* reduced-density amorphous InGaZnO$_4$ (ρ = 5.53 g cm⁻³), Zn atom (bonded to 4 O; to 5 O without the defect; 2.65 Å from the defect) at an O vacancy holding one H (charge +1; as H on metal; the missing O was bonded to 1 Ga and 3 Zn; nearest metals Ga at 1.9 Å, Zn at 2.1 Å, Zn at 2.7 Å, Zn at 3.3 Å and Zn at 3.4 Å): r2SCAN meta-GGA (remark: such values missed their lab check; a learned potential made the glass) quadrupole coupling C_Q of ⁶⁷Zn 39.4 MHz, field-gradient asymmetry η 0.76
* amorphous ternary oxide containing indium and zinc in a mole ratio of 1 to 3, Zn atom (neighbours O at 1.93, 1.95 and 1.97 Å; H at 1.61 Å; nearest metal Zn at 2.60 Å; 1.61 Å from the defect) at interstitial H (charge -1; as H on metal; nearest metals Zn at 1.6 Å, Zn at 1.9 Å, In at 2.7 Å, Zn at 2.9 Å and Zn at 2.9 Å): r2SCAN meta-GGA (remark: such values missed their lab check; a learned potential made the glass; usually not the lowest form at this charge; includes a lasting rearrangement of the glass) quadrupole coupling C_Q of ⁶⁷Zn 17.5 MHz, field-gradient asymmetry η 0.48
* amorphous oxide with a metal composition of In:Ga:Zn = 1:1:2, Zn atom (neighbours O at 1.93, 1.93 and 2.06 Å; H at 1.71 Å; nearest metal Zn at 2.97 Å; 1.71 Å from the defect) at interstitial H (charge -1; as H on metal; nearest metals Zn at 1.7 Å, In at 1.9 Å, Zn at 3.2 Å, Ga at 3.3 Å and Ga at 3.3 Å): HSE06 on r2SCAN geometries (remark: such values missed their lab check; a learned potential made the glass; usually not the lowest form at this charge; the sign means little, as η is near 1) quadrupole coupling C_Q of ⁶⁷Zn -21.4 MHz, field-gradient asymmetry η 0.89